With optPBE-vdW, we obtain for a neutral N-on-P antisite defect in AsGa4N2P (Cm, no. 8) (32-atom cell, μ_i = μ_i(pure element)) (remark: doubtful: it includes the strain energy of another functional's geometry) a formation energy of -0.60 eV. Calculations on a neutral Au interstitial in AuO8RbS2 (P-1, no. 2) (36-atom cell, μ_i = μ_i(pure element)) with r2SCAN yield a formation energy of 1.92 eV. With HSE06, we obtain for a neutral vacancy on the N sublattice (site 4 of 6) in Hf3N6Ti2V (P3m1, no. 156) (48-atom cell, μ_i = μ_i(pure element)) (remark: doubtful: it includes the strain energy of another functional's geometry) a formation energy of -0.07 eV. With r2SCAN, we obtain for a neutral vacancy on the P sublattice (site 2 of 2) in As2P3Ta5 (P-6m2, no. 187) (30-atom cell, μ_i = μ_i(pure element)) a formation energy of 4.81 eV. With PET-OMat-S (machine-learned potential), we obtain for a neutral Sc-on-Bi antisite in Sc2Cu2Bi (P4/mbm) (30-atom cell, from the pure elements) (remark: doubtful: it relaxed to a cell whose proportions differ from the given one's by over 8%) a formation energy of 0.02 eV. With HSE06, we obtain for a neutral Al-on-As antisite defect (site 1 of 3) in Al4As3Ga2Sb3 (Pm, no. 6) (24-atom cell, μ_i = μ_i(pure element)) (remark: doubtful: it includes the strain energy of another functional's geometry) a formation energy of 2.74 eV. Calculations on a neutral Al-on-As antisite (site 3 of 5) in Ga5Al2As5Sb2 (P1) (28-atom cell, from the pure elements) with HSE06 (remark: doubtful: it includes the strain energy of another functional's geometry) yield a formation energy of 3.42 eV. With LDA, we obtain for a neutral vacancy on the H sublattice in H3LiNi (Pm-3m, no. 221) (40-atom cell, μ_i = μ_i(pure element)) (remark: doubtful: it includes the strain energy of another functional's geometry) a formation energy of 0.98 eV. Calculations on a neutral H interstitial in InGa3AsSb3 (R3m) (32-atom cell, from the pure elements) with r2SCAN yield a formation energy of 1.15 eV. Calculations on a neutral In vacancy (next to 3 N) in In3Al3N2As4 (P3m1) (36-atom cell, from the pure elements) with HSE06 (remark: doubtful: it includes the strain energy of another functional's geometry) yield a formation energy of 4.79 eV. With BEEF-vdW, we obtain for a neutral vacancy on the Si sublattice in LaSiZn (I41md, no. 109) (30-atom cell, μ_i = μ_i(pure element)) (remark: doubtful: it includes the strain energy of another functional's geometry) a formation energy of 2.03 eV. With LDA, we obtain for a neutral vanadium-on-Ru antisite defect in Ge3Ru4V (I4/mmm, no. 139) (32-atom cell, μ_i = μ_i(pure element)) (remark: doubtful: it includes the strain energy of another functional's geometry) a formation energy of -0.19 eV.